First-principles data

Q: What does r2SCAN give for the (110) surface of Pd2Au2Cu in C2/m (3.5 Å film)?
A: The D(E) averaged from about 0.2 eV below to about 0.2 eV above EF is 0.500 states/eV per atom.

Q: What does HSE06 give for the (11-20) surface of Hf2ZrC2N in P-3m1 (9.8 Å film)?
A: The D(E) averaged from about 0.2 eV below to about 0.2 eV above EF is 0.218 states/eV per atom.

Q: What does r2SCAN give for the (100) surface of ZrRuAl in Cmcm (4.1 Å film)?
A: The D(E) averaged from about 0.2 eV below to about 0.2 eV above EF is 0.853 states/eV per atom.

Q: What does PBEsol give for SrMgGa₄ intermetallic in P6/mmm?
A: The D(E) averaged from about 0.2 eV below to about 0.2 eV above EF is 0.450 states/eV per atom.

Q: What does PBEsol give for the (100) surface plane of LaPd₅Al₂ intermetallic in I4/mmm (thickness t = 10.4 Å)?
A: The D(E) averaged from about 0.2 eV below to about 0.2 eV above EF is 0.430 states/eV per atom.

Task: estimate the HSE06 result for a (001) thin film of NiCu intermetallic (~12 Å thick, outermost Cu replaced by Ag).
Answer: D(E) averaged from about 0.2 eV below to about 0.2 eV above EF 0.205 states/eV per atom, electron spin polarization in an energy window around EF -15.09 % and largest atomic spin magnetic moment 0.989 μ_B

Q: What does PBEsol give for the (100) surface plane of Zr₂RhAu₆ intermetallic in C2/m (thickness t = 12.0 Å)?
A: The D(E) averaged from about 0.2 eV below to about 0.2 eV above EF is 0.651 states/eV per atom.

Task: estimate the MS-PBEl result for the (001) surface plane of AuAsTe in P1̄ (thickness t = 12.1 Å).
Answer: D(E) averaged from about 0.2 eV below to about 0.2 eV above EF 0.389 states/eV per atom

Q: What does r2SCAN give for the silver niobium selenide AgNbSe₃ in Cmcm?
A: The D(E) averaged from about 0.2 eV below to about 0.2 eV above EF is 0.069 states/eV per atom.

Task: estimate the r2SCAN result for the (010) surface of Y4ZnGa3 in Imm2 (8.6 Å film).
Answer: D(E) averaged from about 0.2 eV below to about 0.2 eV above EF 0.901 states/eV per atom

Q: What does HSE06 give for the (101) surface plane of Ir₄Al intermetallic in I4/m (thickness t = 9.7 Å)?
A: The D(E) averaged from about 0.2 eV below to about 0.2 eV above EF is 0.516 states/eV per atom.

Q: What does AM05 give for the (100) surface plane of lanthanum iron germanide LaFeGe₃ in I4mm (thickness t = 8.6 Å)?
A: The D(E) averaged from about 0.2 eV below to about 0.2 eV above EF is 0.690 states/eV per atom, the electron spin polarization in an energy window around EF is -39.64 % and the largest atomic spin magnetic moment is 2.168 μ_B.

Q: What does PBEsol give for the (010) surface plane of iron dinitride (FeN₂) in Pnnm (thickness t = 6.8 Å)?
A: The D(E) averaged from about 0.2 eV below to about 0.2 eV above EF is 0.783 states/eV per atom.

Task: estimate the r2SCAN result for a (010) thin film of TaWMo₂ intermetallic (slab thickness of about 9 Å, indexed in the ordered cell, Mo atoms nearest the surface replaced with Ti).
Answer: D(E) averaged from about 0.2 eV below to about 0.2 eV above EF 1.026 states/eV per atom

Q: What does r2SCAN give for the (101̄1) surface plane of Ni₂AuIn₄ intermetallic in R3̄m (thickness t = 3.6 Å) (remark: doubtful)?
A: The D(E) averaged from about 0.2 eV below to about 0.2 eV above EF is 0.454 states/eV per atom.

Q: What does HSE03 give for the (10-10) surface of RhZn2Al6 in P-62m (18.4 Å film)?
A: The D(E) averaged from about 0.2 eV below to about 0.2 eV above EF is 0.304 states/eV per atom.

Q: What does HSE06 give for the (100) surface plane of InTa₂Se₂S₂ in Imm2 (thickness t = 5.1 Å)?
A: The D(E) averaged from about 0.2 eV below to about 0.2 eV above EF is 0.222 states/eV per atom.

Task: estimate the r2SCAN result for ordered Ta₀.₇₅Nb₀.₂₅N in Imm2.
Answer: D(E) averaged from about 0.2 eV below to about 0.2 eV above EF 0.032 states/eV per atom

Task: estimate the PBEsol+SOC result for the (110) surface of TiMnAl2 in P4/mmm (3.9 Å film).
Answer: D(E) averaged from about 0.2 eV below to about 0.2 eV above EF 1.272 states/eV per atom, largest atomic spin magnetic moment 3.420 μ_B and maximum absolute local orbital moment 0.021 μ_B

Q: What does r2SCAN give for cobalt ditelluride (CoTe₂) in C2/m?
A: The D(E) averaged from about 0.2 eV below to about 0.2 eV above EF is 0.367 states/eV per atom.

Task: estimate the HSE06 result for the (101̄0) surface plane of Y₄Ag₂ZnAl intermetallic in R3̄m (thickness t = 5.8 Å).
Answer: D(E) averaged from about 0.2 eV below to about 0.2 eV above EF 0.595 states/eV per atom

Q: What does LDA give for the (311) surface plane of L12 Rh₃Nb (thickness t = 5.8 Å)?
A: The D(E) averaged from about 0.2 eV below to about 0.2 eV above EF is 1.088 states/eV per atom.

Task: estimate the BEEF-vdW result for Sc4AsSe4 in I4/m.
Answer: D(E) averaged from about 0.2 eV below to about 0.2 eV above EF 0.341 states/eV per atom

Task: estimate the GAM result for the (001) surface plane of yttrium zirconium nitride Y₂Zr₂N₃ in C2/m (thickness t = 16.6 Å).
Answer: D(E) averaged from about 0.2 eV below to about 0.2 eV above EF 0.531 states/eV per atom